Computed values

Calculations on Cl2 H6 Mn1 N2 (space group C2/m) with r2SCAN+rVV10 yield a density of 2.16 g/cm³, an energy above competing phases of -43 meV/atom and a cohesive energy of 3.51 eV/atom.

With DFT-r2SCAN, we obtain for Cl2 Cu5 O8 Se2 (space group P-1) a net magnetic moment of 0.00 μB/atom.